| formula | space group | case | method | remark | result |
|---|---|---|---|---|---|
| the reaction CH3CH2NHCH3* → CH3NHCH2CH2* + H* on Ni/Si-terminated NiSi(111) | - | - | rev-vdW-DF2 | not checked against measurements | energy change of the surface reaction, each species adsorbed on its own -0.48 eV |
| reaction [Ni(H$_{2}$O)$_{6}$]²⁺ + C$_{5}$HF$_{6}$O$_{2}$⁻ ⇌ [Ni(C$_{5}$HF$_{6}$O$_{2}$)(H$_{2}$O)$_{4}$]⁺ + 2 H$_{2}$O in aqueous solution | - | ligand, in any protonation state: hexafluoroacetylacetonate | ωB97M-V/SMD//B3LYP-D4 with 12 explicit outer waters | this method missed its lab check; the method's mean absolute error on like measurements is 1.8 log units | lg K for complex formation at 25 °C 7.3; standard reaction free energy ΔG° at 25 °C -41.9 kJ/mol |
| B_Ti in TiSi$_{2}$(111) (C54 phase, Si-terminated, site depth 1.8 Å) | - | axes a < b < c, B relaxes off the site | RPBE on rescaled rev-vdW-DF2 geometries | the same calculation in rev-vdW-DF2 missed its lab check on pure metals; the clean surface is partly reconstructed; a host atom moved far off its site; metastable, as the impurity lies lower away from the site; reference state: metastable, as the impurity lies lower away from the site | impurity segregation energy, E(this site) − E(same site type 4.7 Å deep) -0.75 eV |
| amorphous InGaZnO$_{4}$ cooled from the melt at 3 K/ps | - | O atom (bonded to 2 In and 1 Ga; 3.39 Å from the defect) at an O vacancy (charge +2; the missing O was bonded to 2 In and 1 Zn; nearest metals In at 2.2 Å, Zn at 2.5 Å, Ga at 2.9 Å, In at 3.4 Å and Zn at 3.5 Å) | LAK on r2SCAN geometries | such values missed their lab check; a learned potential made the glass; the sign means little, as η is near 1 | oxygen-17 quadrupolar coupling C_Q -3.68 MHz |
| Si(111), with one H on each top Si atom | - | etch step (*Si)SiH2F + HF(g) + H2O(g) → *SiH + H2O(g) + SiH2F2(g) (HF breaking the last Si-Si back bond, with H2O as the proton's relay), 1.15 nm² cell | r2SCAN+rVV10 | - | outward dipole difference per cell, μ$_{final}$ − μ$_{initial}$, between the surfaces after and before the step, with any gaseous product desorbed 0.07 e Å |
| the gas-phase dissociation Se(SiMe3) → Se + SiMe3 | - | - | CCSD(T)//ωB97X-D3(BJ) | not checked against measurements | BDE at 0 K 3.39 eV |
| BaZrO$_{3}$ perovskite | - | (001) film at -2% biaxial strain, space group I4/mcm, pseudocubic axes a ≤ b, single domain at 0 K and fixed strain | GGA-PBEsol | not checked against measurements | mean zero-frequency dielectric permittivity ε(0) 44.5; through-thickness static relative permittivity 61.3; static dielectric constant ε$_{0}$ in the a direction 36.2; static dielectric constant along b 36.2; c-axis static κ 61.3 |
| hafnium(IV) silicate | I4$_{1}$/amd, no. 141 | Bi substitutional on Hf, in its lowest form at each charge | HSE06 hybrid DFT | the supercell may bias an open shell's anisotropy; not checked against measurements | minimum principal component of the elastic dipole tensor for q = 0 (positive = expansive) 11.1 eV; median of the three elastic dipole tensor eigenvalues for the defect with charge 0 (positive when the crystal tends to expand) 11.1 eV; elastic dipole tensor, max. principal value (q = 0, > 0 for expansion) 13.0 eV |
| the aqueous cleavage of the Ge-Si bond of Ge(SiH3)2F-SiH3 (a cluster model of SiGe) by F⁻ | - | 3 further explicit waters, etchant at 1 mol/L, direct path with no adduct | PBE0-D3(BJ)/SMD//B3LYP-D4 | this method missed its lab check | free energy of the pre-reaction complex with respect to the isolated reactants at 25 °C 27.8 kJ/mol; Gibbs energy of the transition state relative to the separated reactants (Ge-F forms, Ge-O forms, Ge-Si breaks and H transfer, 25 °C) 151.8 kJ/mol; G(product complex) − G(separated reactants) at 25 °C 26.4 kJ/mol |
| (0001)-oriented α-Al$_{2}$O$_{3}$ with its surface hydroxylated to 15.3 bridging OH per nm² | - | I atom (bonded to Zr; accepting 2 H bonds from O; one of 4 alike) of intact adsorbed ZrI4, coverage 0.73 per nm² | PBEsol ΔSCF on r2SCAN+rVV10 geometries | its lab check passed, but had no case like this | I 3d5/2 BE (vs. E$_{vac}$ of the adsorbate-free surface, one-point calibration to experiment) 622.98 eV |
| gas-phase reaction e + TiClBr → TiCl + Br⁺ + 2e | - | - | ωB97M-V//ωB97X-D3(BJ) | not checked against measurements | thermochemical threshold at 0 K 16.00 eV |
| originally adsorbate-free (101) facet of anatase TiO$_{2}$ after an uptake of 2.6 HF per nm² | - | reaction HF(g) → HF(surface, split or whole), 1.16 nm² cell | r2SCAN+rVV10 | not checked against measurements | mean reaction energy between zero coverage and this coverage -1.36 eV; mean energy of reaction for raising the coverage from 1.7 per nm² to this value -1.38 eV |
| aluminium antimonide | F$\bar{4}$3m, no. 216 | substitutional P on the Sb site at the (111) intrinsic stacking fault, charge 0 | r2SCAN (VASP) | not checked against measurements | E$_{seg}$ at the site nearest the fault plane, negative for binding 0.026 eV; E$_{seg}$ at the most stable site near the fault, negative for binding 0.008 eV |
| reaction TaCl$_{4}$(NH$_{2}$)(g) + e⁻ → TaCl$_{4}$(g) + NH$_{2}$⁺(g) + 2e⁻ | - | - | r2SCAN-D4//ωB97X-D3(BJ) | not checked against measurements | thermochemical threshold at 0 K 14.69 eV |
| monolayer HfSe$_{2}$ on monolayer ZrSe$_{2}$ in antiparallel AbC BaC stacking | - | sites lettered from the bottom, anions in capitals, strained to a common lattice | HSE06 on r2SCAN+rVV10 geometries | not checked against measurements | VBM at Γ relative to the vacuum level above -6.128 eV; VBM weight on layer 1 from the bottom 50 %; VBM weight on layer 2 from the bottom 50 %; E$_{CBM}$(M) − E$_{vac}$ (top side) -5.056 eV; CBM weight on layer 1 from the bottom 98 %; CBM weight on layer 2 from the bottom 2 % |
| wurtzite zinc monoxide | - | complex formed by a Sn substitutional on Zn and a Cu substitutional on Zn, charge +1 | r2SCAN meta-GGA | such values missed their lab check, which had only other elements | initial-state shift in Zn 2p core-electron binding energy (ΔCEBE) from its perfect-crystal value, for a single atom 3.0 Å from the defect center 0.55 eV; initial-state shift in Zn 2p core-electron binding energy (ΔCEBE) from its perfect-crystal value, for a single atom 3.7 Å from the defect center 0.45 eV; initial-state E$_{B}$(defective) − E$_{B}$(pristine) for Zn 2p, averaged over 2 atoms 3.9 Å from the defect center 0.64 eV; initial-state E$_{B}$(defective) − E$_{B}$(pristine) for Zn 2p, averaged over 2 atoms 4.0 Å from the defect center 0.23 eV; initial-state E$_{B}$(defective) − E$_{B}$(pristine) for Zn 2p, averaged over 2 atoms 4.3 Å from the defect center 0.23 eV; initial-state E$_{B}$(defective) − E$_{B}$(pristine) for Zn 2p, averaged over 2 atoms 4.7 Å from the defect center 0.62 eV |
| gas-phase reaction VO(OtBu)3 → VO(OtBu)2 + OtBu | - | - | a collision-limit estimate on r2SCAN-D4//PBE0-D3(BJ) | not checked against measurements | upper limit of log10 k∞ (k∞ in s⁻¹) at 200 °C -20.0; upper limit of log10 k∞ (k∞ in s⁻¹) at 300 °C -12.6; upper limit of log10 k∞ (k∞ in s⁻¹) at 400 °C -7.4 |
| gas-phase reaction Ga(dmap) + H2O → Ga(OH) + Hdmap | - | dmap: 1-dimethylamino-2-propoxo | ωB97M(2)//PBE0-D3(BJ) | not checked against measurements; the saddle lies below the separated products; the reactants first form a complex; the barrier from the reactants' complex may be much higher | ΔH^‡ at 298 K for one step, referenced to isolated reactants -11.9 kJ/mol |
| Mo bulk | Im-3m | etch reaction Mo(s) + Hacac(g) → Mo(acac)(g) + 0.5 H2(g) | RPBE//r2SCAN+rVV10 | only r2SCAN+rVV10 has a lab check's verdict; another spin state is close in energy | overall reaction energy per atom removed 4.39 eV |
| F-covered W(110) at a coverage of 3.5 F atoms/nm², starting from the clean surface | - | 0.85 nm² cell | r2SCAN+rVV10 | this method missed its lab check on level shifts | E$_{vac}$ − E$_{F}$ 5.11 eV; work function change relative to the unmodified surface 0.18 eV |
| freestanding (112)-oriented tetragonal HfO$_{2}$ (P42/nmc) thin film with a thickness of 8 cation layers | - | indexed on a 3.6 × 3.6 × 5.2 Å cell, bare | one-shot HSE06 on r2SCAN+rVV10 orbitals and geometries | not checked against measurements; it may have no barrier to the lower form; only metastable | surface energy per unit area (mean of both faces) 1.69 J/m2; energy with respect to the bulk monoclinic (P21/c) phase 635.8 meV per cation |
| wurtzite Al$_{0.75}$Sc$_{0.25}$N in which Be replaces 6.25% of the cations and 2.08% of the N sites are left vacant for charge compensation | - | stress-free, one quasi-random Al33Sc12Be3N47 cell | r2SCAN+rVV10 | - | CN_eff(N) 3.7; average length of bonds to N 1.910 angstrom |
| dissociative attachment process e + CH$_{2}$FCN → H⁻ + CHFCN in the gas phase | - | parent molecule: fluoroacetonitrile | CCSD(T)//ωB97X-D3(BJ) | not checked against measurements | thermochemical threshold at 0 K 3.23 eV |
| model of the native oxide film on cobalt, wurtzite CoO(0001) with bridging OH at a surface density of 5.7 nm⁻² | - | reaction MoO2Cl2 → MoO2Cl* + Cl* at a full inhibitor layer of acetic acid (bound by AcOH + OH* → C2H3O2* + H2O; 5.7 per nm²), 1.40 nm² cell, gas at 10 Pa | transition-state theory on optB88-vdW//r2SCAN+rVV10 | not checked against measurements; from a constrained structure, not a true saddle; its electronic state is in doubt; other bonds change too; the product can fall back, so it assumes a further step that takes 1 s; this method nearly closes the oxide's gap; with estimated vibrations | log10 of the site-normalized net reaction rate in s⁻¹ at 250 °C, with competing channels neglected -18.1; log10 of the site-normalized net reaction rate in s⁻¹ at 400 °C, with competing channels neglected -16.9; log10 of the site-normalized net reaction rate in s⁻¹ at 550 °C, with competing channels neglected -16.2 |
| post-reaction complex of the ligand exchange MoO$_{2}$Cl$_{2}$ + SiH(CH$_{3}$)$_{3}$ → MoH(O)$_{2}$Cl + SiCl(CH$_{3}$)$_{3}$ in the gas phase | - | singlet | PBE0-D3(BJ)//ωB97X-D3(BJ) | not checked against measurements | ΔH_298 with respect to the isolated reactants -9.5 kJ/mol |
| one Pb adatom on freestanding monolayer h-BN with a ring vacancy of six atoms whose 6 edge atoms each bear one H | - | - | RPBE on r2SCAN+rVV10 geometries | not checked against measurements; assumes that the spin changes freely | trans-sheet penetration energy barrier measured from the as-landed position 1.29 eV |
| hydroxylated α-cristobalite SiO$_{2}$(101) (single silanols, 4.9 OH/nm²) | - | C atom (in C4H11O2Si; bonded to 3 H and O) of the adsorbed product of the step O-Si(nPr)(OMe)2* + H2O → O-Si(nPr)(OH)(OMe)* + MeOH (earlier: Si(nPr)(OMe)3 binds at O-H and loses OMe as MeOH), coverage 0.61 per nm² | r2SCAN+rVV10 | the product may have lower forms | C–H bond length 1.09 angstrom; C–O bond length 1.43 angstrom; height above the topmost non-hydrogen atom of the adsorbate-free surface 1.6 angstrom |
| SnNi$_{2}$Li | Fm$\bar{3}$m, no. 225 | r2SCAN structure | PBEsol + Boltzmann transport with a constant relaxation time | the same calculation in r2SCAN missed its lab check on Hall coefficients for a constant mean free path; the lattice has imaginary phonons at 295 K in one or more functionals | ordinary Hall coefficient R$_{0}$ in the weak-field limit at 295 K (negative for electron-like carriers) 0.332 ×10⁻¹⁰ m³/C |
| Mg-doped polar orthorhombic ZrO$_{2}$ (Pca2₁) with Mg on 3.12% of cation sites and charge-compensating vacancies on 1.56% of O sites | - | (001) film at +2% biaxial strain, one quasi-random Zr31MgO63 cell, single domain, axis 1 the long one and 3 along the polarization as counted from fluorite | DFT-LDA | not checked against measurements | second-order elastic constant C44 77 GPa; second-order elastic constant C55 70 GPa; second-order elastic constant C66 101 GPa |
| amorphous oxide of In and Ga in the atomic ratio 2:1 | - | Ga atom (with a share of the trapped electrons; neighbours O at 1.90, 1.91 and 1.99 Å; nearest metal In at 2.60 Å; 4.14 Å from the defect) at interstitial H (charge -1; as a hydroxyl; nearest metals In at 2.4 Å, In at 2.5 Å, In at 2.6 Å, Ga at 2.8 Å and In at 3.1 Å) | r2SCAN meta-GGA | such values missed their lab check; a learned potential made the glass; the structure isn't a minimum in HSE06; it may ionize in a larger cell; metals trap two of the electrons, and in HSE06 such forms are almost never as stable as charge +1 | gallium-71 quadrupolar coupling C_Q 21.3 MHz; quadrupole asymmetry parameter η 0.66 |
| protonolysis reaction MoF$_{5}$(g) + HI(g) → MoF$_{4}$I(g) + HF(g) | - | - | PW6B95-D3(BJ)//ωB97X-D3(BJ) | the same calculation in ωB97M-V missed its lab check on activation energies | doublet TS enthalpy relative to isolated reactants (T = 298 K) 11.1 kJ/mol |
| bare MgO(100) | - | etch step *OH + *OH → *O + H2O(g) (H2O forming from OH and a neighbouring OH; once the site has reacted with 2 HBr), 1.41 nm² cell | r2SCAN+rVV10 | not checked against measurements; a higher saddle may lie on the way; the initial surface may have a lower form; the saddle covers only a later part of the step; the saddle covers only part of the step | energy barrier for the back reaction from the adsorbed product complex 0.83 eV |